Q: What does B3LYP-D4/C-PCM with no outer waters give for [V(C2H5NO2)(OH)(H2O)4]²⁺(aq) (octahedral, triplet, ligand bound by 1 carboxyl O, protonated at amine N; ligand, in any protonation state: glycinate)?
A: The r(O–H) for the most positive H is 0.972 angstrom, the zero-point energy (ZPE) is 515.3 kJ mol⁻¹ and the CN(V) is 6.

Task: estimate the B3LYP-D4/C-PCM with no outer waters result for [Ce(C6H4O2)2(C6H5O2)(OH)]3- (solvent: water) (roughly octahedral, doublet, ligand bound by 5 phenolic O, protonated at phenolic O; ligand, in any protonation state: catecholate).
Answer: r(O–H) for the most positive H 1.011 angstrom, zero-point energy (ZPE) 729.4 kJ mol⁻¹ and CN(Ce) 6

Q: What does B3LYP-D4/C-PCM with no outer waters give for the aqueous species WO2(C7H4O3)(OH)(H2O)⁻ (distorted octahedral, singlet, ligand bound by 1 carboxyl O and 1 phenolic O; ligand, in any protonation state: salicylate)?
A: The r(O–H) for the most positive H is 0.970 angstrom, the zero-point energy (ZPE) is 369.8 kJ mol⁻¹ and the CN(W) is 6.